Simulation summary

RbAu2PSe4 (space group I222), (100) surface, 12.8 Å film
functional: PBEsol+D3(BJ)
CBM depth below vacuum: 2.9 eV

gadolinium copper oxide (Gd₂CuO₄) (space group I4/mmm), (100) slab, 3.9-Å-thick slab
functional: r2SCAN+SOC
CBM depth below vacuum: 4.9 eV

Mg2SiO4 (space group Fddd), (010) surface, 9.3 Å film
functional: PBEsol
CBM depth below vacuum: 3.6 eV

Cd₄HgSe₂Te₃(010) surface (space group R3m), 9.0-Å-thick slab
functional: SG4
CBM depth below vacuum: 4.0 eV

lithium rhodium sulfide (LiRhS₂) (space group P3̄m1), (101̄0) slab, 6.2-Å-thick slab
functional: TASK
CBM depth below vacuum: 5.1 eV

I₄InLiO₁₂, 2D slab
functional: PBEsol
CBM depth below vacuum: 3.8 eV

cadmium telluride (CdTe) (space group Pbca), (010) slab, 9.2-Å-thick slab
functional: HSE06
CBM depth below vacuum: 3.5 eV
measured: CdTe (F-43m): electron affinity 4.28 eV (p-type)

indium tin telluride (In₄SnTe₅) (space group I4/mmm), (100) slab, 4.4-Å-thick slab
functional: PBEsol
CBM depth below vacuum: 4.3 eV

AlSiP3 (space group Pnma), (001) surface, 6.1 Å film
functional: PBEsol
CBM depth below vacuum: 4.0 eV

stannite CdCu₂GeSe₄(100) surface, 11.5-Å-thick slab
functional: r2SCAN
CBM depth below vacuum: 4.9 eV

aluminum niobium oxide (AlNbO₄) (space group P2/c), (001) slab, 12.2-Å-thick slab
functional: LDA
CBM depth below vacuum: 4.2 eV

CdSe (space group P42/mnm), (110) surface, 7.9 Å film
functional: HISS
CBM depth below vacuum: 4.1 eV
measured: CdSe (P63mc): electron affinity 4.95 eV (approximate value)